| Formula | Space group | Functional | Remark | ΔE_mix vs. I4/mmm Ba₂Sb and I4/mmm Ba₂P [meV atom⁻¹] |
|---|---|---|---|---|
| ordered Ba₂Sb₀.₅P₀.₅ | Cmcm, #63 | r2SCAN+SOC | doubtful: the cell and its end members may not have kept one structure | 27.14 |